| Formula | Theory | La-S distance to the leaving ligand in the reactant [Å] | Total Wiberg-Mayer bond order to the leaving ligand | Relaxed force constant of the bond that breaks [N/m] | Bader charge on the leaving ligand in the reactant [e] | Electronic dissociation energy to unrelaxed fragments [kJ/mol] |
|---|---|---|---|---|---|---|
| gas-phase reaction La(SH)3 → La(SH)2 + SH | PBE0-D3(BJ) | 2.685 | 1.07 | 134 | -0.65 | 400 |